Computed values

Formula, Symmetry, System, Functional, Remark, Result
ordered Hf₀.₅Zr₀.₅O₂, "Pc, No. 7", "tungsten replacing hafnium paired with magnesium replacing hafnium, an ordered alloy, in its lowest form at each charge", hybrid DFT (HSE06), it may have changed its form; not checked against measurements, "E_form(ε_biax = +2%) − E_form(ε_biax = 0), (001) plane, q = 0 -116 meV"
hexagonal lanthanum(III) oxide, "P3̄m1, No. 164", "zirconium replacing lanthanum paired with fluorine replacing oxygen, in its lowest form at each charge", hybrid DFT (HSE06), the supercell may bias an open shell's anisotropy; a charge isn't stable at this strain; not checked against measurements, "ΔE_form (+2% biaxial strain, (001) plane, q = +1, EF at VBM) 89 meV"
4H-SiC, P63mc, "N on C's site next to P on C's site, in its lowest form at each charge", hybrid DFT (HSE06), a charge isn't stable at this strain; not checked against measurements, "ΔE_form (+2% biaxial strain, (001) plane, q = +1, EF at VBM) -402 meV"